First-principles data

[LDA on r²SCAN+rVV10 geometries] Pca2_1 Hf0.5Zr0.5O2(111) ferroelectric capacitor with Ir(111) electrodes under short-circuit boundary conditions, 6 cation planes thick, ordered alloy, fcc Ir strained to fit the film, abrupt single-domain model, polarization counted from cubic fluorite, with 1/2 O removed and 1/2 F added for each outermost cation at its top interface, at the bottom electrode (remark: the same calculation in r2SCAN+rVV10 missed its lab check; includes any change in the interface's bonding): change in the electron barrier on polarization switching (pointing away from the electrode minus toward it) = -0.15 eV
[optB86b-vdW on r²SCAN geometries] MoC [#187], Au dissolved, Δμ_i ≤ 0 and vacancy E_f ≥ 0 as the only bounds on the rich limits, no limits from other compounds (remark: not checked against measurements): equilibrium activation energy of diffusion as an interstitial, from its most stable site (Mo-rich) = 8.74 eV, equilibrium activation energy of diffusion as an interstitial, from its most stable site (C-rich) = 9.19 eV
[PBEsol + harmonic transition-state theory on rescaled r²SCAN geometries and vibrations] Zr [#194], interstitial boron diffusion, fast-diffusion direction, parallel to the (001) plane (remark: the same calculation in r2SCAN missed its lab check on diffusivities): log10 of the diffusivity in m²/s (100 °C) = -22.4, log10 of the diffusivity in m²/s (400 °C) = -14.9, log10 of the diffusivity in m²/s (800 °C) = -11.4, activation energy of diffusion (Arrhenius slope at 400 °C) = 1.24 eV, log10 of the diffusion prefactor D0 in m²/s (400 °C) = -5.6
[DD-RSH-CAM] Al3InP4 [#215], lithium-for-aluminum substitution (Li(Al)), alloy with an ordered atomic arrangement: distance from the Li atom to its nearest neighbour, P (charge -1) = 2.38 Å, displacement of the Li atom from the lattice site (charge -1) = 0.08 Å, distance from the Li atom to its nearest neighbour, P (charge -2) = 2.41 Å, displacement of the Li atom from the lattice site (charge -2) = 0.01 Å
[r2SCAN] polar orthorhombic (Pca21) ZrO2 with Y on 3.12% of the cation sites, Gd on 3.12% of the cation sites and compensating vacancies on 1.56% of the O sites, stress-free, one quasi-random Zr30YGdO63 cell, uniform polarization reversal with the polar and spacer layers swapping roles (remark: the same calculation in r2SCAN+rVV10 missed its lab check; real films switch at far lower fields): intrinsic coercive field from the path's steepest slope (forward) = 7.6 MV/cm, intrinsic coercive field from the path's steepest slope (backward) = 5.3 MV/cm
[r2SCAN] IrSi [Pnma], interstitial Cl, another low site, Cl next to 2 Si and 3 Ir, host Si displaced off the lattice sites, 0.74 Å from the nearest ideal Si site (remark: rough, from a coarse k-mesh): relaxation volume = 18.9 Å³
[r²SCAN+rVV10//rev-vdW-DF2] Mo(CH2CHCHCH2)3 on NH/Mo(110) at a precoverage of 9.1 NH/nm², simulation cell of 1.75 nm² in the surface plane (remark: the same calculation in rev-vdW-DF2 missed its lab check on clean surfaces; an adsorbed state may be short-lived; the layer has a lower arrangement that the search missed): adsorption energy (negative if bound) = -1.78 eV
[TASK] Al replacing In, plus added F, near the interface of an amorphous HfO2 layer on amorphous In2O3, depth in a-In2O3 = 3.0 Å, relative to interface 1 (remark: one site in one model; shallow levels aren't counted; includes a wider rearrangement of the stack): stable charge with the Fermi level at the VBM of amorphous In2O3 = 1 e, stable charge with the Fermi level at the CBM of amorphous In2O3 = -1 e
[ωB97M-V/SMD//B3LYP-D4] cleavage of the Ge–O bond by HF in water for the Ge(OH)-OGeOH cluster model of GeO, 3 additional explicit H₂O, etchant at 1 mol L⁻¹, associative reaction path (remark: this method missed its lab check): electronic energy of the product complex relative to the separated reactants = -83.3 kJ/mol
[HSE06] ferroelectric orthorhombic HfO2, titanium-magnesium pair (Ti(Hf)–Mg(Hf)), charge -1, spin 1/2, about C1 symmetry, nucleus: O with 3 Hf at 2.03 to 2.22 Å, 2.58 Å from the atom with the most spin (remark: this charge is never the stable one; the electron may be partly the host's own): net p spin on the atom (in its PAW sphere) = 0.063 electrons
[PBEsol on HSE06 geometries] amorphous Al2O3 on amorphous In3GaZn2O8, O vacancy (charge 0; 0.4 Å into the amorphous Al2O3 from the interface; nearest its centre are Zn at 1.7 Å, Al at 1.8 Å and Zn at 1.8 Å) in a stack (remark: atoms' shifts narrowly missed their lab check; one small model of the interface): initial-state O 1s binding-energy shift caused by the defect (one atom 2.8 Å from the defect's centre) = 0.15 eV, initial-state O 1s binding-energy shift caused by the defect (one atom 2.9 Å from the defect's centre, the lower in value of 2 sorts there) = 0.23 eV, initial-state O 1s binding-energy shift caused by the defect (one atom 2.9 Å from the defect's centre, the higher in value of 2 sorts there) = 0.44 eV, initial-state O 1s binding-energy shift caused by the defect (one atom 3.0 Å from the defect's centre, the 3rd highest in value of 3 sorts there) = 0.02 eV, initial-state O 1s binding-energy shift caused by the defect (one atom 3.0 Å from the defect's centre, the 2nd highest in value of 3 sorts there) = 0.12 eV, initial-state O 1s binding-energy shift caused by the defect (one atom 3.0 Å from the defect's centre, the highest in value of 3 sorts there) = 0.18 eV
[r2SCAN] amorphous ternary oxide containing indium and gallium in a mole ratio of 1 to 5, O atom (bonded to 3 Ga; 1.73 Å from the defect) at interstitial H (charge +1; as a hydroxyl; nearest metals Ga at 2.3 Å, In at 2.4 Å, Ga at 2.5 Å, In at 2.7 Å and Ga at 2.8 Å) (remark: not checked against measurements; a learned potential made the glass; without the cell's charged background, about 0.2 eV higher per unit of positive charge; with the core hole its sign may differ): initial-state O 1s binding-energy shift (relative to its element's mean in the defect-free film) = 1.08 eV, initial-state O 1s binding-energy shift (relative to the same atom without the defect) = 0.31 eV